Crystal & Space group & Case & Functional & Remark & Result \\
\hline
CsSbI$_4$ & C2/c, #15 & - & r2SCAN+rVV10 & - & shear modulus 5 GPa; E-modulus 13 GPa \\
Ti$_7$RuAl$_{24}$ & P4/mmm, #123 & - & r2SCAN & - & density 3.64 g/cm³; energy relative to competing phases 29 meV/atom; atomisation energy per atom 4.35 eV per atom; Fermi-level density of states 0.38 per eV per atom \\
BeAl$_2$SiN$_4$ & Pc, #7 & - & HSE06+D3 & - & calculated minimum vertical gap between the valence and conduction bands 6.56 eV; density 3.36 g/cm³; energy relative to competing phases 19 meV/atom \\
WCrB & Pnma, #62 & - & r2SCAN & - & net magnetic moment μ 0.0 μ_B/atom \\
orthorhombic Y2W3O12 & Pbcn & interstitial H & the study of a defect (r2SCAN, against HSE06's band edges) & - & formation energy of the defect with the Fermi level at mid-gap, under growth conditions that favour it 0.85 eV \\
Ti$_5$MoN$_6$ & C2/m, #12 & - & PBEsol & - & formation energy per atom -1.7 eV per atom \\
Zr$_6$ON & R32, #155 & Si$_{\mathrm{i}}$ defect & r2SCAN & - & interstitial silicon binding energy -0.50 eV; effective volume of one added silicon atom 17.3 Å3; net spin moment change of the simulation cell after inserting one silicon atom 0.00 μB \\
alpha-Ta$_3$Ge & - & Co$_{\mathrm{i}}$ defect & r2SCAN & - & interstitial cobalt binding energy -2.13 eV; effective volume of one added cobalt atom 12.2 Å3; net spin moment change of the simulation cell after inserting one cobalt atom 0.00 μB \\
Sr7Mg16HgP16 & Cm & - & r2SCANh & - & density 3.05 g/cm³; energy relative to competing phases 36 meV/atom \\
C$_2$H$_6$O$_2$Se & C2/c, #15 & - & r2SCAN+rVV10 & - & density 2.15 g/cm³; energy relative to competing phases 220 meV/atom; atomisation energy per atom 3.85 eV per atom \\
(0 1 1)-oriented ordered Sc$_{0.25}$Al$_{0.75}$N surface & Amm2, #38 & - & r2SCAN & may be polar & surface energy per unit area 2.6 J/m2 \\
CrTeCl & Pmmn, #59 & - & r2SCAN+rVV10 & - & bulk modulus B$_0$ 32 GPa \\
Pd$_5$Ga$_3$ & Pbam, #55 & - & r2SCAN & - & formation energy per atom -0.6 eV per atom \\
GeAs$_2$Se$_4$ & R$\bar{3}$m, #166 & Zn$_{\mathrm{As}}$ defect & a hydrogen-like model (on r2SCAN+rVV10's band mass) & a hydrogen-like estimate & acceptor ionization energy ΔE$_A$ from the valence band edge 0.00 eV; depth of the defect's deepest level from the nearer band edge 0.00 eV \\
(01$\bar{1}$2)-oriented Ra$_4$CaHf$_5$O$_{15}$ surface & R$\bar{3}$m, #166 & - & r2SCAN & - & surface energy per unit area 1.2 J/m2 \\
Tl$_2$Te$_3$O$_7$ & P$\bar{1}$, #2 & - & G0W0 with the Bethe-Salpeter equation (from r2SCAN) & - & calculated G0W0+BSE optical gap 3.99 eV; energy of the lowest-lying direct excitonic state at the G₀W₀+BSE level 4.04 eV; calculated E$_b$ of the optical-gap exciton 0.37 eV \\